[r2SCAN+rVV10] α-cristobalite SiO2 (101) with silanol number α_OH = 4.9 nm⁻² (single silanols), Sb atom (in Cl2Sb; bonded to 2 Cl, and to O of the surface) of the adsorbed product of the step O-H* + SbCl3 → O-SbCl2* + HCl, coverage 0.61 × 10¹⁴ cm⁻² (remark: the product may have lower forms): shortest bond length Sb-Cl = 2.36 Å, longest bond length Sb-Cl = 2.41 Å, bond length Sb-O (to the surface) = 1.93 Å, height above the adsorbate-free surface's top heavy atom = 1.2 Å